Calculated properties

Within PBE0-D3(BJ) on r2SCAN+rVV10 geometries, one He atom in amorphous porous organosilicate (SiCOH) with a 2:3 molar ratio of methyl groups to silicon (Si27C18O45H54 structural model) (energetically preferred site in one glass model, centered 2.78 Å from the nearest atom of the unperturbed network, closest approach He–H at 2.80 Å) (remark: not checked against measurements; the glass is a bond-switching model) is found to have an insertion energy (from the gas phase, negative when bound) of -0.03 eV.

the reaction SiH* → H* + Si* on Si-terminated hexagonal MoSi2(10-11) was studied in rev-vdW-DF2 (remark: this method missed its lab check), where its reaction barrier measured from the adsorbed reactant equals 0.60 eV.

An O atom (bonded to 2 In, 1 Ga and 1 Zn at 1.94 to 2.19 Å) in melt-quenched amorphous InGaZnO4 (quench rate 270 K/ps) (sample 5, generated by quenching, no defect introduced) was studied in HSE06 on r2SCAN geometries (remark: such values missed their lab check; a learned potential made the glass), where its C_Q (e²qQ/h) of ¹⁷O equals 0.94 MHz.

The reaction [C2F3O2]* + Hf(NMe2)4 → NMe2* + [C2F3O2]Hf(NMe2)3 (Hf(NMe2)4 = tetrakis(dimethylamido)hafnium) at a full inhibitor layer of CF3COOH (bound by CF3COOH + NH2* → C2O2F3* + NH3; 3.4 per nm²), less one molecule per cell, on amorphous Si3N4 with surface densities of 4.3 NH2 and 4.3 NH per nm² (in-plane cell area 1.16 nm²) was studied in HSE06-D3(BJ)//r2SCAN+rVV10 (remark: not checked against measurements; an unconfirmed saddle; its edge-sharing tetrahedra may be unusually reactive; one patch of a glass that a learned potential made; the slab has a lower form), where its saddle-point energy relative to the isolated reactants equals 1.54 eV and its activation energy E_a referenced to the adsorbed state equals 2.29 eV.

An iron-for-silicon substitution in orthorhombic Si2N2O (space group Cmc21, No. 36) (charge 0, spin 2, about C1 symmetry, nucleus: Si with 1 O at 1.62 Å and 3 N at 1.72 to 1.73 Å, 3.14 Å from the atom with the most spin) was studied in DFT-HSE06, where its N↑ − N↓ in the atom's Voronoi cell equals 0.010 electrons, its PAW-sphere s spin population of the atom equals 0.002 electrons, its PAW-sphere p spin population of the atom equals 0.004 electrons and its d-orbital spin population in the atom's PAW sphere equals 0.004 electrons.

An erbium-for-carbon substitution in zinc-blende SiC (chemical potentials referenced to the elemental phases) was studied in DFT-HSE06 (remark: a lower state may be missing; the guest's 4f shell is frozen; not checked against measurements), where its energy of formation for net charge +1 with the electron chemical potential at the VBM equals 8.46 eV and its energy of formation for net charge 0 with the electron chemical potential at the VBM equals 10.28 eV.

Within PBEsol (partly with r2SCAN force constants) + T-matrix and Boltzmann transport, a chlorine-for-arsenic substitution in AlAs (defect charge +2, carrier-phonon scattering not included) (remark: the same calculation in r2SCAN missed its lab check on dopants that give free carriers; the defect's scattering is probably a little low; rough, as an atom is too loosely held to be harmonic) is found to have a critical defect concentration for a 10% drop in κ_L at 300 K of 1.4e+18 cm^-3 and a critical defect concentration for a 50% drop in κ_L at 300 K of 2.5e+19 cm^-3.

an As dangling bond (backed by one As, one Ga and one In) with O in place of the As near the interface of Al2O3 on As-terminated In0.5Ga0.5As(001) (0.9 Å below the upper Al2O3/As-terminated In0.5Ga0.5As(001) interface (interface 1), in the In0.5Ga0.5As) was studied in HISS (remark: one site in one model; shallow levels aren't counted; includes a wider rearrangement of the stack), where its thermodynamically stable charge state for E_F at the In0.5Ga0.5As valence band maximum equals 1 e and its stable charge q at the In0.5Ga0.5As conduction-band edge Fermi level position equals -2 e.

the gas-phase reaction TeCl(NHtBu) → TeCl + NHtBu was studied in r2SCAN-D4//PBE0-D3(BJ) (remark: not checked against measurements; spin-orbit coupling is treated only roughly), where its bond dissociation energy at 298 K (as an enthalpy) equals 206.2 kJ/mol.

Within DFT-PBEsol, B impurity at the Sigma 3 (112) symmetric tilt boundary about [1-10] in bcc Mo (one impurity atom per 0.73 nm²) (remark: only its sign in r2SCAN was checked against measurements) is found to have a change in Griffith work of interfacial separation per solute atom (Rice-Wang, negative if embrittling), solute kept at the site where cleavage finds it of -0.46 eV.

Within r2SCAN molecular dynamics, the recoil ejection of SiCl from the surface of hydrogen-terminated silicon (100)-(2×1) with singly capped dimer atoms and 0.8 × 10¹⁴ cm⁻² of chlorine in place of hydrogen (whole SiCl group kicked along the outward surface normal, 3 Si–Si bonds to the surface, group's Si atom 1.94 Å below the topmost atom, 1.18 nm² cell, 0 K) (remark: not checked against measurements) is found to have an outward E_kin of SiCl after escape (estimate for 9.692 eV recoil) of 0.34 eV, an outward E_kin of SiCl after escape (estimate for 9.915 eV recoil) of 0.63 eV and an outward E_kin of SiCl after escape (estimate for 11.59 eV recoil) of 2.76 eV.

Within DFT-r2SCAN, B_i migration in orthorhombic TiSi2 (space group Fddd, No. 70) (with a the shortest axis and c the longest, at the highest saddle for diffusion within the (001) plane, B next to 3 Si and 1 Ti, host Si displaced off the lattice sites) is found to have a B Bader charge of -1.47 e and a volume of the B atom's Bader basin of 12.5 Å³.